Simulation summary

IrPt₇Ni₂ [Cm] by r2SCAN meta-GGA (remark: doubtful: it includes the strain energy of another functional's geometry) => mixing enthalpy with respect to R3̄m Ir₄Ni and R3̄m Pt₄Ni 33.49 meV atom⁻¹